First-principles data

When one impact of a neutral 15 eV Ar atom on initially bare Si(100), with buckled dimers (p(2×2)), after adding 13.5 F per nm² (incident along the normal, aimed at a point 0.1 Å from the highest atom, which is F, on a line that passes 0.10 Å from F 1.0 Å above the top and 1.01 Å from Si 0.2 Å below the top, slab at 0 K) is calculated with RPBE molecular dynamics (remark: not checked against measurements; one trajectory, not a mean), the N_broken, slab bonds still broken between remaining atoms after relaxing is 2 and the N_new, new bonds in the slab between remaining atoms after relaxing is 2.